- silicon magnesium oxynitride glass (Si0.64Mg0.36O0.925N0.477): r2SCAN with HSE06's shift (remark: a learned potential made the glass) calculated optical band gap (Tauc) 5.351 eV, refractive index at a wavelength of 633 nm 1.726
- Se0.93Ge0.07 glass: r2SCAN with HSE06's shift (remark: a learned potential made the glass; this method failed a lab check: Tauc gap, between like materials) calculated optical band gap (Tauc) 1.629 eV
- silicon boron oxynitride glass (Si0.77B0.23O0.754N0.754): r2SCAN with HSE06's shift (remark: a learned potential made the glass) calculated optical band gap (Tauc) 5.029 eV, refractive index at a wavelength of 633 nm 1.736
- Te0.51Ge0.49 glass: r2SCAN with HSE06's shift (remark: a learned potential made the glass; this method failed a lab check: Tauc gap, between like materials) calculated optical band gap (Tauc) 0.346 eV